Simulation summary

As measured, bulk CoFe (phase not stated) has a band gap of 0 eV (metallic, no gap). Within PBEsol, the (010) surface of CoFe [Cmme] (7.9 Å film) is found to have a computed VBM–CBM gap of 0.00 eV.

HfTi2SiO8(010) surface [Cmm2] (9.7 Å thick film) was studied in HSE06, where its computed VBM–CBM gap equals 2.76 eV.

Nb3Co4Ge4 [Immm] was studied in HSE06, where its computed VBM–CBM gap equals 0.00 eV.

BaTlSb [P63mc] was studied in HISS, where its computed VBM–CBM gap equals 1.17 eV.